First-principles data

HfZrO4 (Pc), W on Hf's site next to interstitial O, polar orthorhombic phase, Hf and Zr in alternate (001) planes, charge -1, spin 1/2, about C1 symmetry, nucleus: Zr with 7 O at 2.05 to 2.28 Å, 3.48 Å from the atom with the most spin; r2SCAN on HSE06 geometries (remark: hardly checked against measurements for such a metal; the isotropic part lacks core polarization; in a test radical the isotropic part was over 25% off the all-electron value); axial ⁹¹Zr hyperfine coupling b (A∥ = a + 2b): -0.83 MHz
monoclinic ZrO2 (P21/c), C on O's site next to Cl on O's site, charge -2, spin 1/2, on the O site with 4 Zr at a mean 2.21 Å and the O site with 3 Zr at a mean 2.09 Å, about C1 symmetry, nucleus: Zr with 7 O at 2.06 to 2.29 Å, 5.55 Å from the atom with the most spin; r2SCAN on HSE06 geometries (remark: hardly checked against measurements for such a metal; the orbital term is left out, and may be large; the isotropic part lacks core polarization; in a test radical the isotropic part was over 25% off the all-electron value); axial ⁹¹Zr hyperfine coupling b (A∥ = a + 2b): 0.36 MHz